DFT results

1. unsaturated Ge bond with Ge_2Si back-bonds near the SiO₂/Si₀.₂₅Ge₀.₇₅(001) interface, Si₀.₂₅Ge₀.₇₅ being strain-free, 0.5 Å into the Si0.25Ge0.75 from interface 2, total charge +1, reaction: Ge-H + H in a bond of the channel → bare Ge + H2: HSE06 (remark: one path at one site in one model; this method missed its lab check) energy of the initial state relative to the neutral dangling bond alone, H2 in the gas and a hole at the valence edge of Si0.25Ge0.75 -0.20 eV, energy of the transition state relative to the neutral dangling bond alone, H2 in the gas and a hole at the valence edge of Si0.25Ge0.75 1.22 eV, energy of the final state relative to the neutral dangling bond alone, H2 in the gas and a hole at the valence edge of Si0.25Ge0.75 0.49 eV